Computed values

## rock-salt GaN (Fm-3m)
DFT-LDA results
energy relative to wurtzite: 452.7 meV/atom

## rock-salt InN
r2SCAN+rVV10 results
energy relative to wurtzite: 138.5 meV/atom